First-principles data

Cu8Si in I4/mmm was studied in PBEsol, where its density of states within about 0.2 eV of the Fermi level equals 0.291 states/eV per atom. Within HSE06, Cu substituting for Zn (next to 3 Hf, 8 Ni and 3 Zn) in HfNi3Zn2 in P-3m1 (1 in 12) is found to have a substitution energy of 0.48 eV. C substituting for N (next to 3 Hf and 3 V) in HfV3Ga2N2 in P3m1 (1 in 8) was studied in r2SCAN (remark: doubtful: the cell isn't fully relaxed), where its substitution energy equals 0.99 eV. A free-standing 2D crystal of monoclinic PtSnO4 in C2/m (3 layers thick) was studied in HSE06+D3 (remark: doubtful), where its hole mass (harmonic mean over directions) equals 2.814 m_e. tetragonal AlTa (001) in I41/amd (slab thickness = 10.7 Å) was studied in HSE03, where its density of states within about 0.2 eV of the Fermi level equals 0.458 states/eV per atom. Ti_{Fe} (q = 0) in cubic ZnFe4Ti in F-43m (24-site supercell) was studied in r2SCAN (remark: doubtful), where its mean outward shift of the defect site's first shell of neighbours equals 0.029 Å and its largest shift of a host atom equals 0.071 Å. rhombohedral AuMn2N (11-20) in R-3m (slab thickness = 4.3 Å) was studied in PBEsol (remark: doubtful), where its surface energy equals 1.80 J/m2. Within HSE06, orthorhombic sodium bifluoride (NaHF2) in Pnnm is found to have a calculated band gap of 9.33 eV.